formula & space group & case & method & remark & result \\
\hline
CuAl (101) & P4/mmm & 10.7 Å film & DFT (PBE) & - & workfunction 4.42 eV \\
Cu2ScN2Cl (11-20) & P-6m2 & 6.3 Å film & r2SCAN meta-GGA & - & calculated energy gap 0.00 eV \\
GaInSe2 & P-3m1 & isolated sheet, 3 layers & DFT-LDA & doubtful & ionization energy 5.78 eV \\
RhLi4H4 (001) & I4/m & 4.1 Å film & SevenNet-0 (machine-learned potential) & - & surface energy σ 0.46 J m-2 \\